| crystal | space group | system | method | remark | surface formation energy [J m⁻²] |
|---|---|---|---|---|---|
| C25F10K2NNiP | No. 1 | (001)-oriented surface, terminated at a different atomic plane | r²SCAN+rVV10 | may be polar | 0.19 |
| FeKSe2 | No. 15 | (111)-oriented surface | r²SCAN+rVV10 | - | 0.40 |
| MnRhAl | P4/mmm | (001) surface | r2SCAN | - | 1.71 |
| CrTe | No. 194 | (10-10)-oriented surface | r2SCAN | - | 0.48 |
| RuIr2O6 | P42/mnm | (210) surface | r2SCAN | - | 1.99 |
| NiFe2O4 | Pmma | (012) surface | r²SCAN+U | may be polar | 1.64 |
| Fe3Ga2Ge | P6/mmm | (20-21) surface | r2SCAN | - | 1.71 |
| Cd3InCr8AsSe3S12 | Pm | (010) surface | r2SCAN | may be polar | 0.85 |
| VMnC | P21212 | (111) surface | r2SCAN | - | 2.32 |
| Bi2F10Rb2Tl | No. 47 | (101)-oriented surface | r2SCAN | - | 0.21 |
| Mn3Pd | Pm-3n | (111) surface | r2SCAN | - | 1.63 |
| CCoY | No. 131 | (112)-oriented surface | r2SCAN | - | 2.07 |